First-principles data

Task: estimate the rev-vdW-DF2 result for one zinc atom incorporated substitutionally on the titanium sublattice 1.0 Å beneath the C49-TiSi$_{2}$(021) surface terminated by silicon (axes a < c < b, Zn relaxes off the site) (remark: the real surface would probably be partly covered by its own adatoms).
Answer: height of Zn relative to the top atomic plane of the clean surface 0.41 Å, Zn displacement from the ideal lattice site 1.99 Å, Zn–Si nearest-neighbour distance 2.41 Å, Zn–Ti nearest-neighbour distance 2.85 Å, partial charge on Zn from Bader analysis 0.16 e and Δr$_{max}$ (host atoms) 0.20 Å

Q: What does DFT (LDA) give for a parallel-oriented InS-on-SnSe$_{2}$ heterobilayer (GaSe-type InS), AbC-BccB (sites lettered from the bottom, anions in capitals, strained to a common lattice) (remark: not checked against measurements)?
A: The VBM relative to the vacuum level above is -6.155 eV and the conduction band edge E$_{c}$ relative to the vacuum level on the upper side is -5.473 eV.

Task: estimate the r2SCAN + transition-state theory with a kT/h prefactor result for an As dangling bond (backed by two Ga and one As) near the interface of Al2O3 on As-terminated GaAs(001) (1.2 Å into the GaAs from interface 1, the upper As-terminated (001) face of GaAs against Al2O3, total charge 0, reaction: As-H → bare As + H on a nearby anion) (remark: one path at one site in one model; not checked against measurements).
Answer: log10 k$_{f}$ (k$_{f}$ in s⁻¹, ZPE-corrected) at 125 °C -5.7, log10 k$_{f}$ (k$_{f}$ in s⁻¹, ZPE-corrected) at 400 °C 2.1, log10(k$_{reverse}$ [s⁻¹]) at 125 °C, incl. ZPE 1.8 and log10(k$_{reverse}$ [s⁻¹]) at 400 °C, incl. ZPE 6.6

Task: estimate the binary-encounter-Bethe (BEB) theory on G0W0 levels//ωB97X-D3(BJ) result for gaseous PdI2 (name: palladium diiodide) (remark: not checked against measurements).
Answer: 10 eV total electron ionisation (EI) cross-section 0.559 Å², 12 eV total electron ionisation (EI) cross-section 2.23 Å², 15 eV total electron ionisation (EI) cross-section 5.28 Å², 20 eV total electron ionisation (EI) cross-section 9.15 Å², 30 eV total electron ionisation (EI) cross-section 13.8 Å² and 50 eV total electron ionisation (EI) cross-section 16.9 Å²

Task: estimate the HISS result for the N$_{i}$ defect in 3C-SiC (net spin 1 μB at charge +2 and 0 μB at charge +1) (remark: the spin is unsure; such barriers missed their lab check, and real ones can be far lower).
Answer: electron capture barrier E$_{b}$ (classical, CCD, initial charge state q = +2) 1.00 eV, Marcus electron-capture barrier, q = +2 1.08 eV, classical thermal barrier for hole capture from the 1D configuration-coordinate model, starting charge state +1 0.00 eV and non-radiative hole-capture barrier by Marcus theory, starting from charge state +1 0.00 eV

Task: estimate the RPBE on r2SCAN geometries result for the recoil ejection of MoF from the surface of F-modified Mo(100) (5.1 F nm⁻² added to the bare surface) (kick along the outward normal to the group MoF as a whole with ligands that it shared with its neighbours, which has 9 Mo-Mo and 1 F-Mo bonds to the surface and whose Mo lies 1.48 Å below the highest atom, 0.79 nm² cell at 0 K) (remark: the same calculation in r2SCAN missed its lab check on differences between elements' cohesive energies).
Answer: energy to remove a neutral MoF fragment to infinity without any relaxation 6.46 eV

Q: What does r2SCAN+rVV10//rev-vdW-DF2 give for H transfer to the surface (SiH$_{2}$I$_{2}$* → SiHI$_{2}$* + H*) on the Si-terminated NbSi$_{2}$(10$\bar{1}$2) slab with a preadsorbed Cl layer of 9.1 atoms nm⁻² (1.53 nm² cell) (remark: the same calculation in rev-vdW-DF2 missed its lab check on clean surfaces' barriers; the surface itself rearranges; the layer rearranges into a lower form than its reference; it may split as it lands; the layer has a lower arrangement that the search missed; counts from the reactant's rearranged layer; the top may be too high, as its layer is in a higher form than the reactant's; the search may have missed a lower arrangement of the layer; may include a further rebuilding of the surface)?
A: The activation energy (E$_{a}$) relative to the adsorbed reactant state is 2.08 eV.

Task: estimate the PBE0-D3(BJ)//ωB97X-D3(BJ) result for the gas-phase reaction e + SeH(NiPr$_{2}$) → Se(NiPr$_{2}$) + H⁺ + 2e (remark: not checked against measurements).
Answer: minimum energy thermochemically required for the reaction at 0 K 16.14 eV

Task: estimate the RPBE ΔSCF on r2SCAN+rVV10 geometries result for a C atom (bonded to H, 2 C and Mo, and to W of the surface; C-C 1.43 Å, C-Mo 2.26 Å, C-surface W 2.45 Å) of intact adsorbed Mo(C6H6)2 on pristine W(110) (coverage 0.88 per nm²) (remark: its lab check passed, but had no case like this; partly dissociated, with a bond stretched by over 18%).
Answer: C 1s core-level binding energy (CLBE, Fermi-level reference, aligned to one measured peak) 284.86 eV

Task: estimate the harmonic transition-state theory on optB88-vdW//rev-vdW-DF2 result for the HCHO* → HCO* + H* step on an Ir(111) slab with 2.5 Me-amd per nm² already adsorbed (1.61 nm² cell, Me-amd: N,N'-dimethylacetamidinate) (remark: the same calculation in rev-vdW-DF2 missed its lab check on clean surfaces' barriers).
Answer: log10 of the forward rate constant in s⁻¹ at 200 °C 11.4, log10 of the forward rate constant in s⁻¹ at 300 °C 11.6, log10 of the forward rate constant in s⁻¹ at 400 °C 11.7 and log10 of the site-normalized backward rate constant in s⁻¹ at unit coverages, 300 °C 6.0

Task: estimate the r2SCAN+rVV10 result for one Ga adatom on defective free-standing monolayer 1T-PtSe$_{2}$ (one Pt vacancy) (where it lands from below).
Answer: net atomic charge of Ga from Bader analysis 0.80 e, Ga magnetic moment (Hirshfeld) 0.02 Bohr magnetons, total magnetisation 1 Bohr magnetons, nearest-neighbour Ga–Pt distance 2.38 Å and nearest-neighbour Ga–Se distance 2.49 Å

Task: estimate the HSE06 ΔSCF on r2SCAN geometries result for Ta$_{Mo}$-N$_{S}$ in molybdenite (MoS$_{2}$) (No. 194) (2H polytype, at the measured lattice, charge 0, atom: Mo with 1 N at 2.00 Å and 5 S at 2.40 to 2.43 Å, 2.0 Å from the defect) (remark: such values missed their lab check, which had only other elements).
Answer: Mo 3d BE shift vs. pristine crystal -0.06 eV